First-principles data

With a collision-limit estimate on PBE0-D3(BJ) with Lindemann falloff, we obtain for the gas-phase reaction Al(N(CH3)2)2Br → Al(N(CH3)2)(CH3N)Br + CH3 (remark: not checked against measurements) an upper-limit log10 k (k in s⁻¹) at 300 °C with 100 Pa of N2 as bath gas of -12.3.
With transition-state theory on HSE06-D3(BJ)//r2SCAN+rVV10, we obtain for the reaction N-H* + MoCl5 → N-MoCl4* + HCl at a full inhibitor layer of benzotriazole (bound by benzotriazole + NH2* → C6H4N3* + NH3; 3.4 per nm²) on amorphous Si3N4 surface with 4.3 NH2 nm⁻² and 4.3 NH nm⁻² (1.16 nm² cell, gas at 10 Pa) (remark: not checked against measurements; a higher saddle may lie on the way; an unconfirmed saddle; its edge-sharing tetrahedra may be unusually reactive; one patch of a glass that a learned potential made; other bonds change too; the by-product is still bonded; the slab has a lower form; with estimated vibrations) a log10 of the net rate per site in s⁻¹ at 250 °C, ignoring competing reactions of -20.2, a log10 of the net rate per site in s⁻¹ at 400 °C, ignoring competing reactions of -16.2 and a log10 of the net rate per site in s⁻¹ at 550 °C, ignoring competing reactions of -13.6.
Calculations on a freestanding [110]-oriented nanowire, 1.03 nm in diameter, of Ag in Fm-3m (14 atoms per repeat) with RPBE on rescaled r2SCAN geometries yield a g(E_F), electronic density of states per atom at the Fermi level of 0.272 states/(eV atom).
Calculations on interstitial O in amorphous In2O3 (at a site where it rests at charge 0 as a peroxide ion, with O bonded to In at 2.15 Å, In at 2.40 Å, and O bonded to In at 2.20 Å, In at 2.23 Å, In at 2.26 Å) with r²SCAN (remark: a learned potential made the glass; not checked against measurements, and a related check on crystals missed; a single hole may be bound too weakly; one site in one model) yield a (0/-1) acceptor level below the conduction band of 0.14 eV, a (-1/-2) double acceptor level below the conduction band of 0.69 eV, a (0/-1) acceptor level above the valence band of 0.81 eV and a (-1/-2) double acceptor level above the valence band of 0.26 eV.
With r2SCAN-D4//ωB97X-D3(BJ), we obtain for the gas-phase reaction Si(CH3)3(NHSi(CH3)3) + Si(OH)2(OSiH3)2 → Si(CH3)3(OSi(OH)(OSiH3)2) + Si(CH3)3(NH2) (second reactant: a molecular model of a geminal silanol; surface modeled: silica) (remark: not checked against measurements) a singlet TS enthalpy relative to isolated reactants (T = 298 K) of 51.6 kJ/mol.
With ωB97X-D3(BJ), we obtain for gaseous ZnCl(O2CH)⁻ (doublet, anion of: chloro(formato)zinc) a zero-point vibrational energy of 0.640 eV, a lowest harmonic vibrational frequency of 71 1/cm and a highest ν_harm of 2943 1/cm.
Calculations on SiF4 adsorbed on Ir(211) with an Si precoverage of 16.4 nm⁻² (1.09 nm² cell) with RPBE//rev-vdW-DF2 (remark: the same calculation in rev-vdW-DF2 missed its lab check on clean surfaces; the surface itself rearranges; the layer rearranges into a lower form than its reference; the layer is metastable) yield an adsorption energy ΔE_ads (exothermic negative) of 0.01 eV and an adsorption energy relative to that on the clean surface (positive = destabilized) of -0.12 eV.
With optB88-vdW//r2SCAN+rVV10, we obtain for the reaction [C2H3O2]* + Ti(NMe2)4 → NMe2* + [C2H3O2]Ti(NMe2)3 (Ti(NMe2)4 = tetrakis(dimethylamido)titanium) at a full inhibitor layer of acetic acid (bound by AcOH + OH* → C2H3O2* + H2O; 3.4 per nm²), less one molecule per cell, on amorphous SiO2 with 4.1 OH/nm² (1.45 nm² cell) (remark: not checked against measurements; one patch of a glass that a learned potential made; the slab has a lower form) an energy of the adsorbed products relative to the separated reactants of -1.59 eV.
With rev-vdW-DF2, we obtain for Rh(acac)(CO)2 adsorbed on Rh(111) precovered with 10.2 Si per nm² (1.57 nm² cell, acac: acetylacetonate) an adsorbate net charge from Bader charge analysis of -1.07 e, a work-function difference between the surface with and without the adsorbate of -1.00 eV and a highest unscaled harmonic adsorbate frequency ω_max of 3113 1/cm.
Calculations on the first intermediate (INT1) of H3PO4-promoted hydrolytic Si–N scission in the SiN_x model cluster Si(NHSiH3)(NH2)2-NH2 in water (3 further explicit waters, etchant at 1 mol/L, associative path; at this point: adduct) with ωB97M-V/SMD//B3LYP-D4 yield a Si-N WBO (bond to leaving group) of 0.75, an IAO atomic charge at the Si centre of 1.72 e, an intrinsic atomic orbital (IAO) charge of the departing nitrogen of -0.98 e and a WBI(Si–O, new bond) of 0.41.
Calculations on a S-for-O substitution in baddeleyite (ZrO2) (on the O site with 3 Zr neighbours at a mean 2.09 Å, net spin 1 μB at charge +1 and 0 μB at charge 0) with r2SCAN + one-dimensional multiphonon theory with HSE06 coupling (remark: it has rearranged away from the named sites; one charge is never the lowest (negative U); the host also self-traps holes; from an extrapolated curve; depends on where the coupling is taken; such values missed their lab check badly, and real capture can be far faster) yield a direct non-radiative multiphonon capture cross-section for holes at 300 K, defect initially in charge state 0 of 7.2e-15 cm².
Calculations on the gas-phase ion-pair formation e⁻ + Ti(OtBu)2 → Ti(OtBu)⁺ (rearranged) + OtBu⁻ + e⁻ with PBE0-D3(BJ)//ωB97X-D3(BJ) (remark: not checked against measurements) yield a 0 K thermochemical limit for the reaction of 9.28 eV.
With ωB97X-D3(BJ), we obtain for the gas-phase insertion MoO2F2 + SiF2 → MoO2(SiF3)F (remark: a species has a lower, rearranged form) a q(Mo) (Hirshfeld, product) of 0.91 e and a q(Si) (Hirshfeld, product) of 0.45 e.
With harmonic transition-state theory on optB88-vdW//rev-vdW-DF2, we obtain for the reaction SiHN(CH3)2* → N(CH3)2* + SiH* on Si-terminated Mo3Si(110) (remark: the same calculation in rev-vdW-DF2 missed its lab check on barriers) a log₁₀ of the forward rate constant k_f (s⁻¹) at 200 °C of 7.4, a log₁₀ of the forward rate constant k_f (s⁻¹) at 300 °C of 8.6, a log₁₀ of the forward rate constant k_f (s⁻¹) at 400 °C of 9.4 and a 300 °C reverse rate constant per site at unit coverages, log10(k/s⁻¹) of 9.8.
With PBE0-D3(BJ)//ωB97X-D3(BJ), we obtain for the gas-phase dissociative ionization e⁻ + Ta(NtBu)(NEt2)3 → Ta(NEt2)3⁺ + NtBu + 2 e⁻ (remark: not checked against measurements) a 0 K thermochemical limit for the reaction of 10.69 eV.
With HSE06 ΔSCF on r2SCAN geometries, we obtain for an O atom (of a hydroxyl; neighbours Zn at 2.04 Å (which has 4 O), In at 2.17 Å (4 O), In at 2.35 Å (6 O); H at 1.004 Å; 1.0 Å from the defect) at an O vacancy holding two H (charge +2; as one H on metal and a hydroxyl; the missing O was bonded to 2 In and 2 Zn; nearest metals Zn at 2.0 Å, In at 2.1 Å, In at 2.6 Å, Zn at 3.0 Å and Zn at 3.0 Å) in amorphous ternary oxide containing indium and zinc in a mole ratio of 1 to 2 (remark: a learned potential made the glass; without the cell's charged background, about 0.2 eV higher per unit of positive charge) an O 1s core-level shift (CLS) from the mean O binding energy in the pristine film of 1.65 eV.